First-principles data

Compound	Symmetry	System	Functional	Remark	Result	experiment
CsMnIO6	P21/m	-	r2SCAN+U	the magnetic order is undecided	largest atomic moment 2.65 μB; magnetisation 0.27 T; size of the spin polarisation at Fermi level 69 %; lead of parallel spins over the best other order 0.0 meV per magnetic atom	-
F2 Ru1 S1	P2_1/m, monoclinic	-	r2SCAN+rVV10	the magnetic order is undecided	magnetic moment 0.12 μB per atom	-
Al4 B14 Ni3 Tc7 V7	Amm2, orthorhombic	-	r²SCAN	-	magnetic moment 0.00 μB per atom	-
InVO4	Pbcn	-	r²SCAN	-	density 5.65 g/cm³; energy above competing phases 57 meV/atom; cohesive energy 5.28 eV/atom	InVO4 (phase not stated): density = 4.61 g/cm³ (crystalline phase)
Lu2NiO5 (lutetium nickel oxide)	Pnma, orthorhombic	-	r2SCAN+U	-	largest atomic moment 0.53 μB; magnetisation 0.00 T; size of the spin polarisation at Fermi level 97 %; lead of parallel spins over the best other order 6 meV per magnetic atom	-
B2 Ca1 H8	Ccce, orthorhombic	-	r²SCAN	-	volume 8.2 Å³ per atom	-
TaMoMn3Si (tantalum molybdenum manganese silicide)	P6_3mc, hexagonal	-	r²SCAN	-	volume 13.1 Å³ per atom	-
YCo3Ti2N4	C2/m	-	r²SCAN	-	volume 11.1 Å³ per atom	-
ZnMo2O5 (zinc molybdenum oxide)	Cm, monoclinic	-	r²SCAN	the magnetic order is undecided	largest atomic moment 1.03 μB; magnetisation 0.03 T; lead of parallel spins over the best other order 0.0 meV per magnetic atom	-
TlBiO4 (thallium bismuth oxide)	P2_1/c, monoclinic	-	r²SCAN	-	bulk modulus 117 GPa	-
B1 C1 Li1	F-43m, cubic	-	HSE06	-	theoretical band gap 2.68 eV	-
Mg11Ni2Mn7Ge10O40	R-3m	-	r²SCAN	-	shear modulus 90 GPa; Young's modulus 232 GPa	-
YSc5N6 (yttrium scandium nitride)	C2/m, monoclinic	-	HSE06	-	theoretical least direct gap 1.85 eV	-
Sc3GaO4	P21/m	-	r²SCAN	-	density 3.90 g/cm³; energy above competing phases 271 meV/atom; cohesive energy 6.31 eV/atom; states at Fermi level 0.24 per eV per atom	-
Ru1 Sb1 Te4	Pca2_1, orthorhombic	-	r2SCAN+rVV10	-	formation energy -0.19 eV per atom	-
BaAg4O3 (barium silver oxide)	Cmcm, orthorhombic	-	r²SCAN	-	volume 17.9 Å³ per atom	-
ScCoNi4	F-43m	-	r²SCAN	-	formation energy -0.21 eV per atom	-
As2 Ba2 Mn2 Te2 Zn1	P-4m2, tetragonal	-	r2SCAN+rVV10	-	formation energy -1.09 eV per atom	-
AgSnF5·H2O	Pc, monoclinic	-	HSE06	-	theoretical least direct gap 4.12 eV; theoretical band gap with spin-orbit coupling 3.93 eV	-
CaSc2O4	Pmmn	-	r²SCAN	-	magnetic moment 0.00 μB per atom	-
TiW4Si3	I4/mcm	-	r2SCAN, harmonic	-	lowest optical phonon at Γ (negative if imaginary) by r2SCAN 96 cm⁻¹; highest phonon at Γ without the LO shift by r2SCAN 482 cm⁻¹; lowest phonon among the waves that double the cell (negative if imaginary) by r2SCAN 74 cm⁻¹; most imaginary phonon (negative, or 0 if there is none) by r2SCAN 0 cm⁻¹; top of the phonon spectrum by r2SCAN 484 cm⁻¹; mean phonon frequency by r2SCAN 237 cm⁻¹	-
intermetallic BaIr2	P4_332, cubic	-	r²SCAN	-	density 11.30 g/cm³; cohesive energy 5.79 eV/atom; states at Fermi level 0.551 per eV per atom	-
Sr4CoFeN4	Pnma	-	r²SCAN	-	largest atomic moment 1.97 μB; magnetisation 0.00 T; lead of parallel spins over the best other order -250 meV per magnetic atom	-
Sr2IrO5 (strontium iridium oxide)	Pnma, orthorhombic	(0 0 1) surface plane	r²SCAN	-	surface energy 0.68 J/m²	-
MgCo2O3 (magnesium cobalt oxide)	I4/mmm, tetragonal	-	r2SCAN+U	-	density 5.51 g/cm³; energy above competing phases 1 meV/atom	-
Mg4HfN4	C2/m	-	r²SCAN	-	magnetic moment 0.00 μB per atom	-
intermetallic V2NiCu	P2_1/m, monoclinic	-	r²SCAN	-	magnetic moment 0.00 μB per atom	-
CrRuSi2 (chromium ruthenium silicide)	P2_1, monoclinic	-	r²SCAN	-	bulk modulus 204 GPa	-
La2MnAlSi2 (lanthanum manganese aluminum silicide)	P-3m1, trigonal	-	r²SCAN	-	formation energy -0.61 eV per atom	-
CsCr2OsO6 (cesium chromium osmium oxide)	Cmcm, orthorhombic	-	r2SCAN+U	the magnetic order is undecided	largest atomic moment 2.42 μB; magnetisation 0.00 T; lead of parallel spins over the best other order -46 meV per magnetic atom	-
AuCrF7	P-1	-	r2SCAN+U+rVV10	-	density 5.33 g/cm³; energy above competing phases 27 meV/atom	-
B11 O3 S9	P3, trigonal	-	r2SCAN+rVV10	-	volume 13.2 Å³ per atom	-